First-principles data

At the DFT (r2SCAN) level, double perovskite Y₂CoRuO₆ shows a volume per atom of 11.3 Å³ per atom. At the DFT (PBE) level, CeNi₄IrAs₃ [Cmc2₁] shows a volume per atom of 15.5 Å³ per atom. At the r²SCAN+rVV10 level, RaThBr₆ [R3̄] shows a volume per atom of 34.0 Å³ per atom. At the DFT (r2SCAN) level, Na2PbTiO4 [Cm] shows a volume per atom of 15.5 Å³ per atom. According to DFT (r2SCAN), AgInF₄ [C2/c] has a volume per atom of 14.4 Å³ per atom. According to DFT (r2SCAN), CaAl₂Sn₂ [P3̄m1] has a volume per atom of 26.3 Å³ per atom. At the r²SCANh level, Li3Al3Se4S2 [Pna21] shows a volume per atom of 22.0 Å³ per atom. According to r²SCAN+U, InNbF₆ [R3̄] has a volume per atom of 18.9 Å³ per atom. According to DFT (r2SCAN), Ni15Al4Sb [P4/mmm] has a volume per atom of 11.3 Å³ per atom. At the DFT (PBE) level, Nb₄NiB₅ [Cmcm] shows a volume per atom of 10.8 Å³ per atom. According to DFT (r2SCAN), ZrCu₂As₂ [P3̄m1] has a volume per atom of 17.1 Å³ per atom. At the r²SCAN+U level, Cs₂Ni(PO₄)(OH) [Cc] shows a volume per atom of 17.6 Å³ per atom.